Calculated properties

Calculations on the reaction O-Ta(NMe2)4* + O3 → O-Ta(NMe2)3(NMeCH2-OOOH)* (oxidant's insertion; following O-H* + Ta(NMe2)5 → O-Ta(NMe2)4* + HNMe2; the grafted Ta is bonded to one O of the surface) on SiO$_{2}$(101) surface (α-cristobalite) bearing 4.9 OH/nm² as single silanols (surface supercell of 1.63 nm²) with rev-vdW-DF2//r²SCAN+rVV10 (remark: not checked against measurements; an electron probably moves on adsorption; the surface has already gained unpaired spins) yield an adsorption energy prior to reaction, negative for binding of -1.36 eV.